Formula & Symmetry & Theory & Remark & Result \\
\hline
SrAu$_{2}$ & Imma & r2SCAN & - & vibrational free energy (50 K) 13 meV/atom; vibrational free energy (100 K) 3 meV/atom; vibrational free energy (200 K) -32 meV/atom; vibrational free energy (298 K) -80 meV/atom; vibrational free energy (600 K) -270 meV/atom; vibrational free energy (1000 K) -582 meV/atom \\
La$_{2}$AgS$_{4}$ & P2$_{1}$/c & r2SCAN & - & highest phonon frequency 485 cm-1; mean phonon frequency 168 cm-1; Debye temperature of the mean phonon frequency 322 K; widest phonon gap 185 cm-1; zero point energy 31.2 meV/atom; isochoric specific heat at 298 K 0.317 J/(g K) \\
LaMg$_{2}$TaN$_{4}$ & Pmn2$_{1}$ & r2SCAN & - & highest mode slope 5.5 cm-1/GPa; highest mode Gruneisen parameter 0.72; least Gruneisen parameter of modes from 50 cm-1 -0.7; bulk modulus 110 GPa \\
BaCuSi$_{2}$P$_{3}$ & P2$_{1}$/m & r2SCAN + SOC & The undoped crystal's own electrons and holes change the coefficient by 10 μV/K or more up to 10¹⁸ per cm³ at 900 K, and the second set's often at heavier doping and lower temperature too. Those values hang on the gap, and on giving electrons and holes the same relaxation time. r2SCAN usually makes a gap too narrow. HSE06 gives these bands a gap of 1.13 eV & undoped Seebeck coefficient (best conducting, 600 K) -188 μV/K; undoped Seebeck coefficient (best conducting, 900 K) -144 μV/K; undoped Seebeck coefficient (second, 600 K) -106 μV/K; undoped Seebeck coefficient (second, 900 K) -79 μV/K; undoped Seebeck coefficient (third, 600 K) -157 μV/K; undoped Seebeck coefficient (third, 900 K) -134 μV/K \\